First-principles data

Calculations on Cl on Se's site next to a vacancy of W in 2H-WSe2 (P63/mmc) (2H polytype, at the measured lattice, charge 0, C1 but nearly Cs symmetry, atom: the defect's Cl, with 2 W as neighbours) with r2SCAN (remark: the ground state's spin is unsure) yield a bond angle W-Cl-W of 82 degrees.